First-principles data

With hybrid DFT (HSE06), we obtain for a rhodium-for-aluminum substitution in α-aluminium oxide in R-3c (charge +2, spin 1, about C1 symmetry, nucleus: Rh with 6 O at 1.84 to 1.98 Å, part of the defect and with the most spin) (remark: transition-metal guests' couplings missed their lab check; the orbital term is left out, and may be large) a principal ¹⁰³Rh hyperfine value (smallest in size) of 15.6 MHz, a principal ¹⁰³Rh hyperfine value (middle in size) of 46.5 MHz, a principal ¹⁰³Rh hyperfine value (largest in size) of 49.3 MHz and a core-polarization part of the isotropic ¹⁰³Rh hyperfine coupling of 12.5 MHz. With hybrid DFT (HSE06), we obtain for a rhodium interstitial defect in 4H-carborundum in P6_3mc (4H polytype, charge +2, spin 1/2, about Cs symmetry, nucleus: Rh with 6 C at 2.16 to 2.32 Å and 5 Si at 2.16 to 2.63 Å, part of the defect and with the most spin) (remark: transition-metal guests' couplings missed their lab check; the orbital term is left out, and may be large) a principal ¹⁰³Rh hyperfine value (smallest in size) of 3.70 MHz, a principal ¹⁰³Rh hyperfine value (middle in size) of 59.0 MHz, a principal ¹⁰³Rh hyperfine value (largest in size) of 59.5 MHz and a core-polarization part of the isotropic ¹⁰³Rh hyperfine coupling of 11.9 MHz.